When ZrTi2VSi2Ge2 (space group Pmmm) (2 + 2 superlattice) is calculated with PBE, the E_f is -0.42 eV per atom.

We ran PET-OMAD-S (machine-learned potential) on Pd2SiGe (space group P21/c, #14) ((2,2) superlattice) and found that its E_f is -0.57 eV per atom.